| crystal | method | remark | index of refraction (n) for 1550 nm light |
|---|---|---|---|
| germanium-antimony-selenium-sulfur glass (18 at.% Ge, 45 at.% Sb, 6 at.% Se and 31 at.% S) | r²SCAN with HSE06's shift | a learned potential made the glass | 4.086 |